Simulation summary

hexagonal YB<sub>3</sub>O<sub>6</sub> (space group P-6m2) was studied in r2SCAN, where its formation energy per atom equals -2.87 eV per atom.
CaY3Co2 (space group P3m1) was studied in r2SCAN, where its net magnetic moment μ equals 0.00 μB per atom.